Simulation summary

formula; space group; case; functional; remark; result
BPSG (Si28B6P4O75 model, Si:B:P = 14:3:2); -; reaction Si-O + H2S → Si-SH + H-O of one molecule with one Si-O bond, scission of a representative 1.62 Å bond, with 4 O around the attacked silicon and 2 Si subtending 143° at the leaving oxygen; r2SCAN+rVV10; "not checked against measurements; the glass is a bond-switching model"; energy of the molecule beside the bond before it reacts (relative to the free gas and the empty glass) 0.36 eV
Mo at the Ir(111)/3C-SiC(111) coincidence interface with Si-terminated SiC; -; interfacial solute density of one atom per 0.77 nm², 4:3 surface cells in coincidence at 30°, SiC side strained by 1.9% and 1.9%; r2SCAN meta-GGA; "not checked against measurements; an idealized interface, with no sites tried inside the SiC; the conductor would break within itself first; includes a transfer of charge that parted faces wouldn't have"; free-surface segregation energy from a substitutional site in bulk Ir (negative if bound) (solute on the SiC fracture surface) 2.62 eV
amorphous In-Zn oxide (In:Zn = 1:3); -; "O atom (bonded to 1 In and 2 Zn; to 1 In and 3 Zn without the defect; 2.00 Å from the defect) at interstitial H (charge +1; as a hydroxyl; nearest metals Zn at 2.3 Å, Zn at 2.4 Å, Zn at 2.5 Å, Zn at 2.8 Å and In at 3.3 Å)"; r2SCAN meta-GGA; "such values missed their lab check; a learned potential made the glass; includes a lasting rearrangement of the glass"; "quadrupole coupling C_Q of ¹⁷O 3.87 MHz; field-gradient asymmetry η 0.53"
gaseous AlH2(PH3); -; name: dihydrido(phosphine)aluminium; binary-encounter-Bethe (BEB) theory on G0W0 levels//ωB97X-D3(BJ); this method missed its lab check; peak total electron-impact ionization cross section 10.1 Å²
a-InGaZnO (In:Ga:Zn = 1:3:2); -; O atom (neighbours Ga at 1.82 Å (which has 4 O), Zn at 1.94 Å (5 O), Ga at 1.97 Å (5 O)), sample 5, generated by quenching, no defect introduced, smeared by 1 eV, energy axis anchored to the peak position measured for ZnO; r2SCAN with a full core hole; "not checked against measurements; a learned potential made the glass"; "peak cross-section of the O K-edge absorption (1st of 3 peaks) 1.29 Mb; peak cross-section of the O K-edge absorption (2nd of 3 peaks) 0.65 Mb; peak cross-section of the O K-edge absorption (3rd of 3 peaks) 0.45 Mb"
F⁻-assisted Ge–Si bond oxidation by H2O2 in water for the GeH(SiH3)2-SiH3 cluster model of SiGe; -; 3 additional explicit water molecules, 1 M preassociated etchant, stepwise oxidation; PBE0-D3(BJ)/SMD//B3LYP-D4; this method missed its lab check; "Gibbs energy of the reactant complex relative to the separated reactants (25 °C) 25.7 kJ/mol; Gibbs energy of the first transition state relative to the separated reactants (Si-F forms, 25 °C) 49.1 kJ/mol; Gibbs energy of the intermediate relative to the separated reactants (with the bond whole, 25 °C) 37.4 kJ/mol; Gibbs energy of the second transition state relative to the separated reactants (Ge-O forms, Si-O forms, Ge-Si breaks, O-O breaks and H transfer, 25 °C) 89.8 kJ/mol; Gibbs energy of the product complex relative to the separated reactants (25 °C) -374.1 kJ/mol"
β-silicon nitride; -; pair made of carbon replacing nitrogen and magnesium replacing silicon (C_N–Mg_Si), charge 0, spin 1/2, on the N site with 3 Si at a mean 1.73 Å, about C1 symmetry, nucleus: Si with 3 N at 1.71 to 1.73 Å and 1 C at 1.91 Å, 1.91 Å from the atom with the most spin, the lower in isotropic coupling's size of 2 such; PBEsol on HSE06 geometries; -; net spin on the atom (in its Voronoi cell) 0.008 electrons
gas-phase Ni(acac)2 + HI → Ni(acac)I + Hacac; -; Hacac: acetylacetone (enol), acac: acetylacetonate; r2SCAN-D4//ωB97X-D3(BJ); "the same calculation in ωB97M-V missed its lab check on transition metals' reaction enthalpies; a ground state's spin is unsure"; reaction enthalpy at 298 K 5.9 kJ/mol
(111) surface of aluminum, initially bare, with 7.3 fluorine atoms added per square nanometer; -; recoil ejection of AlF from the surface, single 9.413 eV recoil event, entire AlF fragment knocked perpendicularly away from the surface, initially held by 3 Al–F bonds with its Al atom 1.58 Å lower than the highest atom, lateral cell area 0.83 nm², 0 K; r2SCAN molecular dynamics; -; gain in potential energy (at 129.48 fs) 7.13 eV
bare Au(111); -; ordered monolayer of the phosphonic acid C2H7O3P (R-PO(OH)2 → RPO3H* + ½ H2, R = ethyl), 3.43 molecules per nm², 1 per cell; optB88-vdW on rev-vdW-DF2 geometries; "this kind of calculation missed its lab check; such changes were mostly too negative; noisy by about 0.05 eV; without the herringbone reconstruction"; change in work function on coating -0.81 eV
the gas-phase protolysis RhCl3 + PH3 → Rh(PH2)Cl2 + HCl; -; -; PW6B95-D3(BJ)//ωB97X-D3(BJ); "the same calculation in ωB97M-V missed its lab check on activation energies; a ground state's spin is unsure"; activation enthalpy at 298 K (from separated reactants, triplet path) -61.4 kJ/mol
baddeleyite (zirconium dioxide); -; pair made of germanium replacing zirconium and a vacancy on the oxygen sublattice (Ge_Zr–V_O), charge +1, spin 1/2, on the O site with 3 Zr at a mean 2.09 Å, about C1 symmetry, nucleus: Zr with 7 O at 2.06 to 2.28 Å, 3.72 Å from the atom with the most spin; r2SCAN on HSE06 geometries; this charge is never the stable one; "quadrupole coupling eQVzz/h of ⁹¹Zr -20.6 MHz; net spin on the atom (in its Voronoi cell) 0.005 electrons"
ferroelectric orthorhombic hafnia; -; pair made of silicon replacing hafnium and an oxygen interstitial (Si_Hf–O_i), charge +1, spin 1/2, about C1 symmetry, nucleus: O with 1 O at 1.31 Å and 2 Hf at 2.25 to 2.26 Å, 1.31 Å from the atom with the most spin; PBEsol on HSE06 geometries; the electron may be partly the host's own; "isotropic ¹⁷O hyperfine coupling a -11.5 MHz; axial ¹⁷O hyperfine coupling b (A∥ = a + 2b) -45.9 MHz; quadrupole coupling eQVzz/h of ¹⁷O -14.5 MHz; net spin on the atom (in its Voronoi cell) 0.264 electrons"
ruthenium monosilicide; Pm-3m; vacancy-mediated migration of cobalt, replacing silicon, with a silicon-site vacancy as its partner; RPBE on r2SCAN geometries; "not checked against measurements; a structure wasn't relaxed in its final electronic state; activation energies built on it missed their lab check"; "migration barrier (in all three dimensions) 2.84 eV; top of the highest hop in which the guest moves (above the lowest guest-vacancy pair) 2.84 eV"
H on O's site in a stack of amorphous HfO2 between Ru(0001) electrodes; -; 9.0 Å from the electrode's outer plane at interface 1, in the amorphous HfO2, at a site bonded to 3 Hf, 10.5×10¹³ per cm²; r2SCAN meta-GGA; "one site in one model; includes another atom's leaving its site; includes a wider rearrangement of the stack; a lone defect's would differ; not checked against measurements"; formation energy at the electrode's Fermi level (against H2 molecules and O2 molecules) 3.47 eV
Mg_S in free-standing monolayer 2H-WS2; -; -; dielectric-dependent range-separated hybrid r2SCAN; -; "most stable charge with Fermi level in mid gap 0.00 e; highest stable charge 1 e; lowest stable charge -1 e"
a-InGaZnO (In:Ga:Zn = 1:1:2); -; "O atom (bonded to 2 In and 1 Zn; 3.42 Å from the defect) at an O vacancy holding one H (charge +1; as H on metal; the missing O was bonded to 2 In and 2 Zn; nearest metals Zn at 1.7 Å, In at 2.2 Å, In at 2.5 Å, Zn at 2.7 Å and Ga at 3.2 Å)"; r2SCAN meta-GGA; "such values missed their lab check; a learned potential made the glass"; "quadrupole coupling C_Q of ¹⁷O 3.64 MHz; field-gradient asymmetry η 0.10"
Li-P co-doped wurtzite AlN with 8.33% Li and 8.33% P on the cation sites; -; unstressed, one Al40Li4P4N48 SQS, +P to −P along the lowest unconstrained path located, 48 f.u. switched; r2SCAN meta-GGA; not checked against measurements; switching barrier 61.5 meV per formula unit
layered hexagonal GaN alloyed with Li and Nb (4.17% and 4.17% of the cation sublattice, respectively), flat layers imposed; -; fully relaxed Ga44Li2Nb2N48 supercell, one special quasi-random structure; r2SCAN+rVV10; -; "volume per cation site 22.34 Å³; c/a ratio 1.421"
amorphous Ga-Zn oxide (Ga:Zn = 1:2); -; "O atom (neighbours Ga at 1.84 Å (which has 4 O), Ga at 1.88 Å (3 O), Ga at 1.92 Å (4 O); 3.19 Å from the defect) at an O vacancy holding one H (charge 0; as H on metal; the missing O was bonded to 1 Ga and 2 Zn; nearest metals Zn at 1.2 Å, Ga at 1.7 Å, Zn at 2.5 Å, Zn at 3.3 Å and Ga at 3.4 Å)"; r2SCAN meta-GGA; "not checked against measurements; a learned potential made the glass; it may ionize in a larger cell; this form is never the stable one in HSE06"; "isotropic ¹⁷O hyperfine coupling -35.6 MHz; principal ¹⁷O hyperfine value (smallest in size) -27.9 MHz; principal ¹⁷O hyperfine value (middle in size) -28.1 MHz; principal ¹⁷O hyperfine value (largest in size) -50.9 MHz"
N diffusion along the coincidence interface of Ru(0001) with N-terminated TiN(111); -; 16:13 coincidence cell, rotation angle 13.9°, TiN strained by 0.3% and 0.3%; RPBE; "the same calculation in r2SCAN missed its lab check; an idealized interface; some host atoms leave their sites in the lowest form"; "activation energy including any defect formation (along [2-1-10]) 1.58 eV; activation energy including any defect formation (along [01-10]) 1.58 eV; activation energy in the easiest direction minus the bulk's 0.71 eV; activation energy in the easiest direction minus the bulk's, plus the segregation energy -0.12 eV"
m-Hf0.5Zr0.5O2 (111) slab in vacuum (P21/c, 6 cation layers); -; Hf/Zr alternate-plane ordering, clean, 2 Y-for-Hf substitution and 1 V_O per 49 Å² surface unit cell, dopants in the subsurface cation plane (second from the surface); r2SCAN+rVV10; not checked against measurements; "mean change on doping in the bond vectors of cation layer 1 (counted from the face near the dopants) 0.44 Å; mean change on doping in the bond vectors of cation layer 2 (counted from the face near the dopants) 0.37 Å; mean change on doping in the bond vectors of cation layer 3 (counted from the face near the dopants) 0.16 Å; mean change on doping in the bond vectors of cation layer 4 (counted from the face near the dopants) 0.08 Å; mean change on doping in the bond vectors of cation layer 5 (counted from the face near the dopants) 0.03 Å; mean change on doping in the bond vectors of cation layer 6 (counted from the face near the dopants) 0.02 Å"
H2_ads → 2 H_ads on Ir(111) (preadsorbed Cp, 1.2 nm⁻²); -; supercell area of 1.61 nm²; rev-vdW-DF2; not checked against measurements; reaction energy (each species adsorbed separately) -0.86 eV
GaAl7N8; Cm; interstitial Li, an ordered alloy, in the growth that favours it most, with chemical potentials relative to the elements of -0.55 eV for Li; r2SCAN with HSE06 band edges + a hydrogenic model with r2SCAN's band mass; "a lower state may be missing; not checked against measurements"; formation energy with Fermi level at valence band top (charge 0) 4.23 eV
amorphous Al2O3 with 7.2 F per nm²; -; ligand transfer F* + HCOOH → HCOO* + HF, which hands HCOO to a top Al atom (originally bonded to 2 O and 2 F), 1.11 nm² cell; ωB97M-V//r2SCAN+rVV10; "not checked against measurements; one patch of a glass that a learned potential made; the ligand ends on another atom; the surface is metastable, as it has a lower form"; reaction energy (from the most strongly bound state found to the separated products) 1.16 eV
HfO2 in the antipolar Pbca structure, dual-substituted on the cation sublattice with 6.25% La and 6.25% Ta; -; polar-phase (001) in-plane lattice, ε_∥ = 0%, this phase in its lowest-energy epitaxial orientation, single quasirandom Hf28La2Ta2O64 supercell; r2SCAN+rVV10; not checked against measurements; "shortest edge of the pseudocubic cell 5.033 Å; middle edge of the pseudocubic cell 5.058 Å; longest edge of the pseudocubic cell 5.255 Å"
TS2 of Ge–Si bond oxidation by H2O2(aq), Ge(SiH3)(OH)F–SiH3 model cluster of SiGe; -; "3 further explicit waters, etchant at 1 mol/L, multistep oxidation; at this point: Ge-Si breaks and 2 H transfers"; B3LYP-D4/C-PCM; -; "Ge-Si distance (bond to the leaving group) 2.710 Å; magnitude of the imaginary frequency 604 cm-1"
the transition state of the gas-phase ligand exchange ReF6 + TiCl4 → ReClF5 + TiCl3F; -; doublet path, step 1 of 2; ωB97X-D3(BJ); -; "Ti-F distance (bond that the reaction forms) 2.34 Å; Ti-F Mayer bond order (bond that the reaction forms) 0.15"
platinum dialuminide; Fm-3m; vacancy-mediated migration of germanium, replacing aluminum, with an aluminum-site vacancy as its partner; RPBE on r2SCAN geometries; not checked against measurements; solute-vacancy binding energy (positive if they attract) 0.16 eV
RhCl(PF3)2(a) → RhCl(PF3)(a) + PF3(a) on aluminum-precovered rhodium (111) at 11.4 Al nm⁻²; -; 1.57 nm² cell; rev-vdW-DF2; "this method missed its lab check on clean surfaces' barriers; the surface itself rearranges; counts from the reactant's rearranged layer; the top may be too high, as its layer is in a higher form than the reactant's; the search may have missed a lower arrangement of the layer"; energy of the transition state relative to the gas-phase reactant -3.39 eV
reaction Ti(N(CH3)2)3(Cp)* + H* → Ti(N(CH3)2)3* + CpH* on N/Ti-terminated TiN(100); -; -; r2SCAN+rVV10//rev-vdW-DF2; "the same calculation in rev-vdW-DF2 missed its lab check; the path may rise further; a lower path, on which other bonds change too, may exist; only an estimate, as no saddle converged"; activation barrier from the separately adsorbed reactants 2.69 eV
an extra Au atom in amorphous Si3N4; -; charge 0, mean over cells' lowest sites; r2SCAN meta-GGA; "not checked against measurements; a learned potential made the glass; the guest binds to a flaw of the glass in some cells"; "solution energy (against bulk Au) 2.35 eV; solution energy (against a free Au atom) -1.08 eV"